compound; space group; system; method; remark; Cl–Si interatomic distance (4 closest Si neighbours) [Å]; radial force constant k_r between Cl and each of its 4 nearest Si neighbours [eV/Å²]
3C-CSi; F-43m; Cl substituting for C, charge state +1; HSE06; from a small supercell, whose images affect the defect strongly; 2.32; 1.3